Simulation summary

r²SCAN+rVV10 run on BiOY (space group P-1) finished: atomic volume = 21.8 Å^3/atom